At the PBEsol level, Ba2EuCu6Al3 [C2/m] shows a net magnetic moment μ of 0.6 μB per atom.
At the HSE06 level, a neutral Au-on-In antisite in CrAu6In [P4/mmm] (32-atom cell) (remark: not the ground state) shows a near-Fermi-level density of states (DOS, window half-width ≈ 0.4 eV) of 0.292 states/eV per atom, a spin polarization near E_F of 1.37 %, a cell spin magnetic moment of 17.9 Bohr magnetons and a highest spin magnetic moment among all atomic sites of 4.153 Bohr magnetons.